crystal  symmetry  functional  remark  excess enthalpy over a mechanical mixture of P31m Pd2Si and P31m Pd2Ge [meV atom⁻¹]
Pd6Si2Ge  P-6  SCAN  doubtful: it includes the strain energy of another functional's geometry  -19.75